First-principles data

1. ScTiN2 (R-3m, No. 166), neutral titanium antisite on the scandium site, vs. pure elements, 28 atoms/cell: PW91 (remark: doubtful: it includes the strain energy of another functional's geometry) formation energy E_f 0.40 eV
2. Ti4Al2CN (P-3m1, No. 164): SevenNet-l3i5 (machine-learned potential) E_form -0.99 eV atom⁻¹
3. CoNiSi4 (P4/mmm), neutral Ni vacancy, 24-atom cell: GGA-PBEsol density of states within about 0.4 eV of the Fermi energy 0.247 states/eV per atom
4. SnGeSe2 (Pmc21), sheet, 2 layers: LDA (remark: doubtful) CBM depth below vacuum 4.29 eV